Calculated properties

According to BLYP, arsenic substituting for selenium in ordered CaSe0.5Te0.5 [P4/mmm, No. 123] (doped with 25% arsenic) (remark: doubtful: differences from other cells or methods may come from unequal k-meshes, smearings or other settings) has a largest spin moment on one atom of 0.395 μB.
According to MACE-MPA-0 (machine-learned potential), Mg4Sc5Al [P4/mmm, No. 123] has a shear modulus (Hill average) of 32.07 GPa, a Young's modulus (Hill average) of 80.64 GPa, an elastic constant C11 of 76.41 GPa, an elastic constant C12 of 46.18 GPa, an elastic constant C13 of 46.77 GPa and an elastic constant C33 of 67.45 GPa.
According to PBEsol, a neutral Hf interstitial in Cs2HfBrI5 [I4mm] (36-atom cell) has a net spin moment of the cell of 2 μB and a largest spin moment on one atom of 0.577 μB.
According to PET-OMat-S (machine-learned potential), the (001) face of NbSn [Cmcm, No. 63] (4.4 Å thick film) has a surface energy of 1.42 J/m2.
According to HSE06, the (100) face of Fr2AgAuCl6 [I4/mmm, No. 139] (3.6 Å thick film) has a mean distance to the nearest neighbour of 2.575 Å, a distance between the film's outermost nuclei of 3.235 Å and a shortest distance between two atoms of 2.297 Å.
According to LDA, the (110) face of Sc2RuBi [P4/mmm, No. 123] (4.6 Å thick film) has a density of states within about 0.2 eV of the Fermi level of 0.820 states/eV per atom.
At the r²SCAN level, Cl substituting for Se in Sn3SeTe2 [P-3m1] (1 in 4) (remark: doubtful) shows a substitution energy of 0.14 eV.
At the BEEF-vdW level, CrPtNi3 [C2/m, No. 12] (remark: doubtful: it includes the strain energy of another functional's geometry) shows an energy of formation of -0.02 eV/atom.
According to HSE06, CoCu4Al5 [C2/m, No. 12] has a density of states within about 0.2 eV of the Fermi level of 0.250 states/eV per atom.
According to LDA, Ni3In [P63/mmc] has a density of states within about 0.4 eV of the Fermi level of 1.234 states/eV per atom, a spin polarisation near the Fermi level of -15.53 % and a largest spin moment on one atom of 0.154 μB.
According to PBEsol, Ti2TaPt3 [Imma, No. 74] has a density of states within about 0.4 eV of the Fermi level of 0.814 states/eV per atom.
At the r2SCAN+D3(BJ) level, chlorine substituting for selenium (site 5 of 5) in ordered Hf0.75Ti0.25Se1.25Te0.75 [P3m1, No. 156] (doped with 5% chlorine) shows a density of states within about 0.4 eV of the Fermi level of 0.332 states/eV per atom.
According to HISS, a thin film exposing the (11-20) face of FrLuS2 (≈8-Å-thick layer, indices in the ordered crystal's lattice basis) has a theoretical smallest direct gap of 3.542 eV.
At the PBEsol level, Mo2IrNiGe2 [P-4m2, No. 115] shows a density of states within about 0.2 eV of the Fermi level of 1.101 states/eV per atom.
At the LDA level, K2Au4AsPSe8 [P222, No. 16] (remark: doubtful: it includes the strain energy of another functional's geometry) shows an energy of formation of -0.24 eV/atom.
According to HISS, a neutral Ni vacancy in CoNi2AgAl4 [P4/mmm] (32-atom cell) has a density of states within about 0.4 eV of the Fermi level of 0.194 states/eV per atom, a spin polarisation near the Fermi level of -9.50 %, a net spin moment of the cell of 6.468 μB and a largest spin moment on one atom of 1.571 μB.
According to r2SCAN+D3(BJ), a neutral sodium vacancy in NaGaAs [C2/m, No. 12] (periodic cell with 36 atoms) (remark: doubtful) has a net spin moment of the cell of 0.156 μB and a largest spin moment on one atom of 0.007 μB.
At the r²SCAN level, Hg3CdS2Te2 [Cm] shows a lattice constant a of 7.648 Å, a lattice constant b of 4.418 Å, a lattice constant c of 14.69 Å, a density of 7.021 g/cm³, a mean distance to the nearest neighbour of 2.638 Å and a mean distance from S to its 4 nearest neighbours of 2.622 Å.
According to PBEsol, niobium substituting for titanium (next to 4 Al and 8 Ti) in Ti5Zn2Al [I4/mmm, No. 139] (1 in every 20 substituted) (remark: doubtful: it relaxed to a cell whose proportions differ from the given one's by over 8%) has a density of states within about 0.4 eV of the Fermi level of 1.010 states/eV per atom.
At the HSE06 level, silver substituting for indium in Hf6RuIn2 [P-62m, No. 189] (1 in every 6 substituted) shows a density of states within about 0.4 eV of the Fermi level of 0.769 states/eV per atom.
According to HSEsol+SOC, the (010) face of Ag2SiTe3 [Imm2, No. 44] (19.4 Å thick film) has an ionization energy of 4.94 eV.
At the PBEsol level, Sr3Pd2Cd2 [Immm] (remark: doubtful: it relaxed to a cell whose proportions differ from the given one's by over 8%) shows a density of states within about 0.4 eV of the Fermi level of 0.484 states/eV per atom.
According to HSE06, a neutral Se-on-Ge antisite in Cu2HgGeSe2Te2 [Fmm2] (32-atom cell, from the pure elements) (remark: doubtful: it includes the strain energy of another functional's geometry) has a defect formation energy of 2.18 eV.
According to N12, Ga substituting for Mg (site 2 of 2) in Mg2ZnWO6 [R3] (1 in 8) has a theoretical widest gap near the Fermi level of 2.876 eV and a theoretical gap between filled and empty levels of 0.000 eV.